fct CoPt, Pt-site Mo (Mo<sub>Pt</sub>), sublattice concentration 1/16; r2SCAN meta-GGA (remark: doubtful); substitution energy E<sub>sub</sub> 1.13 eV
stannite Cu<sub>2</sub>HgSiTe<sub>4</sub>, Si-site C (C<sub>Si</sub>), sublattice concentration 1/4; HSE06 hybrid DFT (remark: doubtful: it includes the strain energy of another functional's geometry); substitution energy E<sub>sub</sub> 3.86 eV
AgIn<sub>4</sub>AlTe<sub>8</sub> in P-42m, Te-site Bi (Bi<sub>Te</sub>) (next to 1 Ag and 2 In), sublattice concentration 1/16; r²SCAN+rVV10 (remark: doubtful: it includes the strain energy of another functional's geometry); substitution energy E<sub>sub</sub> 1.17 eV
chalcopyrite MgSiP<sub>2</sub>, Mg-site Ru (Ru<sub>Mg</sub>), sublattice concentration 1/10; HSE06 hybrid DFT (remark: doubtful: it includes the strain energy of another functional's geometry); substitution energy E<sub>sub</sub> 1.98 eV
SnSi<sub>5</sub>C<sub>6</sub> in C222, C-site N (N<sub>C</sub>) (next to 4 Si), sublattice concentration 1/12; MS1 (remark: doubtful: it includes the strain energy of another functional's geometry); substitution energy E<sub>sub</sub> 0.03 eV
Ba<sub>2</sub>AgO<sub>3</sub> in Immm, O-site C (C<sub>O</sub>) (next to 2 Ag), sublattice concentration 1/15; GGA-PBEsol; substitution energy E<sub>sub</sub> 6.87 eV
cristobalite-type PNO in I2<sub>1</sub>2<sub>1</sub>2<sub>1</sub>, P-site Sb (Sb<sub>P</sub>), sublattice concentration 1/12; r²SCAN+D3(BJ) (remark: doubtful: it includes the strain energy of another functional's geometry); substitution energy E<sub>sub</sub> 4.04 eV
MoSi2-type Ti<sub>2</sub>Pd in I4/mmm, Ti-site La (La<sub>Ti</sub>), sublattice concentration 1/18; WC (remark: doubtful: it includes the strain energy of another functional's geometry); substitution energy E<sub>sub</sub> 1.82 eV
Sn3Ge6Si in Cm, Al substituting for Sn (site 1 of 3), 1 in 9; DFT-LDA (remark: doubtful: it includes the strain energy of another functional's geometry); substitution energy E<sub>sub</sub> 0.10 eV
CaZn<sub>2</sub>P<sub>2</sub> in P-3m1, P-site Ge (Ge<sub>P</sub>), sublattice concentration 1/12; optB88-vdW (remark: doubtful: it includes the strain energy of another functional's geometry); substitution energy E<sub>sub</sub> 1.65 eV
Sc2GaAl2N5 in R3m, Hg substituting for Al (site 2 of 2), 1 in 8; MACE-MPA-0 (machine-learned potential); substitution energy E<sub>sub</sub> 6.75 eV
chalcopyrite CuBS<sub>2</sub>, Cu-site Ge (Ge<sub>Cu</sub>), sublattice concentration 1/8; PET-OMat-S (machine-learned potential); substitution energy E<sub>sub</sub> 3.02 eV
BeCu<sub>2</sub>SnSe<sub>4</sub> in I-4, Sn-site Ga (Ga<sub>Sn</sub>), sublattice concentration 1/4; SG4; substitution energy E<sub>sub</sub> -0.43 eV
LuAuSi in P-6m2, Si-site In (In<sub>Si</sub>), sublattice concentration 1/8; GGA-PBEsol; substitution energy E<sub>sub</sub> 0.66 eV
V<sub>3</sub>MnGa<sub>2</sub>C<sub>2</sub> in P3m1, Mn-site Ni (Ni<sub>Mn</sub>), sublattice concentration 1/4; GGA-PBEsol; substitution energy E<sub>sub</sub> 0.64 eV
γ-Ba<sub>4</sub>Ta<sub>2</sub>O<sub>9</sub> in P6<sub>3</sub>/m, Ta-site In (In<sub>Ta</sub>), sublattice concentration 1/4; GGA-PBEsol; substitution energy E<sub>sub</sub> 9.69 eV
Cu<sub>3</sub>AsSe<sub>4</sub> in I-42m, Cu-site Rh (Rh<sub>Cu</sub>) (site 1 of 2), sublattice concentration 1/12; GGA-PBEsol; substitution energy E<sub>sub</sub> 0.49 eV
α-LaB<sub>3</sub>O<sub>6</sub>, B-site In (In<sub>B</sub>) (3-fold site), sublattice concentration 1/12; r2SCAN meta-GGA (remark: doubtful: the cell isn't fully relaxed); substitution energy E<sub>sub</sub> 4.18 eV
LiNb<sub>3</sub>O<sub>8</sub> in P2<sub>1</sub>/m, Li-site Zn (Zn<sub>Li</sub>), sublattice concentration 1/4; PET-MAD-S 1.6 (machine-learned potential); substitution energy E<sub>sub</sub> 1.80 eV
Ca2Al2O5 in Ima2, Ag substituting for Ca, 1 in 8; AM05 (remark: doubtful: it includes the strain energy of another functional's geometry); substitution energy E<sub>sub</sub> 7.12 eV
Y<sub>2</sub>Rh<sub>2</sub>In in C2/m, Y-site Sc (Sc<sub>Y</sub>), sublattice concentration 1/12; HSE06 hybrid DFT; substitution energy E<sub>sub</sub> 0.18 eV
wurtzite BP in P6<sub>3</sub>mc, B-site Au (Au<sub>B</sub>), sublattice concentration 1/36; GGA-PBEsol; substitution energy E<sub>sub</sub> 4.03 eV
RbK₂I₃ in #71, Cs replacing K, 1 of 10 replaced; HSE06 hybrid DFT; substitution energy E<sub>sub</sub> -0.07 eV
NbTi<sub>2</sub>SiC<sub>4</sub> in P3m1, C-site Ge (Ge<sub>C</sub>) (next to 3 Si and 1 Ti), sublattice concentration 1/16; HSE06 hybrid DFT (remark: doubtful: it includes the strain energy of another functional's geometry); substitution energy E<sub>sub</sub> 1.59 eV
NbMo3S3Se5 in Cm, Bi substituting for Se (site 3 of 5), 1 in 10; DFT-LDA (remark: doubtful: it includes the strain energy of another functional's geometry); substitution energy E<sub>sub</sub> 1.99 eV
MgZn<sub>2</sub>Al<sub>2</sub> in I4/mmm, Zn-site Ni (Ni<sub>Zn</sub>), sublattice concentration 1/10; HSE06 hybrid DFT; substitution energy E<sub>sub</sub> -0.86 eV
Nb<sub>2</sub>MoRu in Fm-3m, Mo-site Pb (Pb<sub>Mo</sub>), sublattice concentration 1/8; rMS-RPBEl (remark: doubtful: it includes the strain energy of another functional's geometry); substitution energy E<sub>sub</sub> 2.63 eV
PdAu<sub>3</sub>Ag<sub>5</sub>Sn<sub>3</sub> in P3m1, Pd-site Cu (Cu<sub>Pd</sub>), sublattice concentration 1/4; GGA-PBEsol; substitution energy E<sub>sub</sub> 0.78 eV
Si<sub>8</sub>Ge<sub>3</sub>Sn<sub>5</sub> in P1, Sn-site Pb (Pb<sub>Sn</sub>) (next to 1 Ge and 3 Si), sublattice concentration 1/10; GGA-PBEsol (remark: doubtful: it includes the strain energy of another functional's geometry); substitution energy E<sub>sub</sub> 0.62 eV
Ca3Pd9B2Sn in P-3m1, Na substituting for Ca (12-fold site), 1 in 6; GGA-PBEsol; substitution energy E<sub>sub</sub> 1.81 eV
Cs<sub>2</sub>Hg<sub>3</sub>Sn<sub>2</sub>S<sub>8</sub> in P-1, Hg-site Bi (Bi<sub>Hg</sub>) (3-fold site), sublattice concentration 1/6; DFT-LDA (remark: doubtful: it includes the strain energy of another functional's geometry); substitution energy E<sub>sub</sub> 0.94 eV
Y<sub>2</sub>ZnAl in Amm2, Zn-site Sn (Sn<sub>Zn</sub>), sublattice concentration 1/6; optPBE-vdW (remark: doubtful: it includes the strain energy of another functional's geometry); substitution energy E<sub>sub</sub> -0.78 eV